Task: estimate the r2SCAN ΔSCF on r2SCAN+rVV10 geometries result for a surface N atom (bonded to 2 H and Si, and to Zn of the adsorbate; level with the adsorbate-free surface's top heavy atom) beside intact adsorbed ZnMe2 on β-Si3N4 (0001) with surface densities of 6.0 nm⁻² for NH2 and 6.0 nm⁻² for NH (adsorbate coverage of 0.67 per nm²) (remark: its lab check passed, but had no case like this).
Answer: N 1s binding energy (referenced to the vacuum level of the adsorbate-free surface, calibrated to one measured line) 402.47 eV, ΔEB(N 1s) relative to the substrate line 2.05 eV, initial-state N 1s chemical shift referenced to the substrate signal 1.32 eV and final-state component of the N 1s CLS (referenced to the substrate line) 0.73 eV

Task: estimate the r2SCAN ΔSCF on r2SCAN+rVV10 geometries result for an N atom (in C6H19N3OTa; bonded to 2 C and Ta; N-C 1.45 to 1.46 Å, N-Ta 2.00 Å) of the adsorbed product of the step O-Ta(NMe2)4* + H2O → O-Ta(NMe2)3(OH)* + HNMe2 (earlier: Ta(NMe2)5 binds at O-H and loses NMe2 as HNMe2) on α-cristobalite SiO2(101) with 4.9 single silanols per nm² (coverage 0.61 per nm²) (remark: its lab check passed, but had no case like this; the product may have lower forms).
Answer: N 1s binding energy (referenced to the vacuum level of the adsorbate-free surface, calibrated to one measured line) 403.60 eV